Computed values

r2SCAN+U gives LiNiSbO₄ (space group Imma, orthorhombic) (remark: without scattering by spins) a BTE-calculated LTC along the a axis at room temperature using r2SCAN+U of 13.10 W/(m K), a r2SCAN+U phonon thermal conductivity in the b direction at room temperature from the Boltzmann transport equation of 20.93 W/(m K), a lattice thermal conductivity along the c axis at room temperature (BTE, r2SCAN+U) of 13.26 W/(m K), a lattice thermal conductivity along the most conductive direction at room temperature (BTE, r2SCAN+U) of 20.93 W/(m K) and an average lattice thermal conductivity of the isotopically pure crystal at room temperature (BTE, r2SCAN+U) of 16.05 W/(m K).

r2SCAN+U gives ordered Ba₀.₂₅Sr₀.₇₅MnO₃ (space group P6̄m2, hexagonal) (remark: without scattering by spins) a BTE-calculated LTC along the a axis at room temperature using r2SCAN+U of 2.84 W/(m K), a r2SCAN+U phonon thermal conductivity in the b direction at room temperature from the Boltzmann transport equation of 2.84 W/(m K), a lattice thermal conductivity along the c axis at room temperature (BTE, r2SCAN+U) of 3.69 W/(m K), a lattice thermal conductivity along the most conductive direction at room temperature (BTE, r2SCAN+U) of 3.69 W/(m K) and an average lattice thermal conductivity of the isotopically pure crystal at room temperature (BTE, r2SCAN+U) of 3.13 W/(m K).

r2SCAN+U predicts that MgMo₂O₄ (space group Fd3̄m, cubic) (remark: without scattering by spins) has a BTE-calculated LTC along the a axis at room temperature using r2SCAN+U of 30.11 W/(m K), a r2SCAN+U phonon thermal conductivity in the b direction at room temperature from the Boltzmann transport equation of 30.11 W/(m K), a lattice thermal conductivity along the c axis at room temperature (BTE, r2SCAN+U) of 30.11 W/(m K), a lattice thermal conductivity along the most conductive direction at room temperature (BTE, r2SCAN+U) of 30.11 W/(m K) and an average lattice thermal conductivity of the isotopically pure crystal at room temperature (BTE, r2SCAN+U) of 32.58 W/(m K).

r2SCAN+U gives Ba₂CuScO₄ (space group P4/mmm, tetragonal) a BTE-calculated LTC along the a axis at room temperature using r2SCAN+U of 4.35 W/(m K), a r2SCAN+U phonon thermal conductivity in the b direction at room temperature from the Boltzmann transport equation of 4.35 W/(m K), a lattice thermal conductivity along the c axis at room temperature (BTE, r2SCAN+U) of 3.40 W/(m K), a lattice thermal conductivity along the most conductive direction at room temperature (BTE, r2SCAN+U) of 4.35 W/(m K), a mean free path at which the normalized cumulative κph reaches 0.5 at room temperature in r²SCAN+U BTE calculations of 10.4 nm and an average lattice thermal conductivity of the isotopically pure crystal at room temperature (BTE, r2SCAN+U) of 4.04 W/(m K).